Calculated properties

compound & case & functional & remark & E$_{rel}$ (reference: polar phase) [meV per 10-atom cell] \\
\hline
monolayer CuScP$_2$Se$_6$ in the CuInP$_2$S$_6$ structure & in a form that is antipolar, with alternate rows of cells reversed, on the polar form's lattice & r2SCAN & not checked against measurements & -71.4 \\